Calculated properties

SrTiN2 (P4/nmm) / HSE06 with spin-orbit coupling where it matters, at 300 K / density-of-states mass of the holes in HSE06 1.22 mₑ
AgCdGaTe3 (Cm) / HSE06 with spin-orbit coupling where it matters, at 300 K / density-of-states mass of the holes in HSE06 0.36 mₑ
Cu2AlBTe4 (I-4) / HSE06 with spin-orbit coupling where it matters, at 300 K / density-of-states mass of the holes in HSE06 0.45 mₑ
chalcopyrite AgGaSe₂ (I-42d) / HSE06 with spin-orbit coupling where it matters, at 300 K / density-of-states mass of the holes in HSE06 0.62 mₑ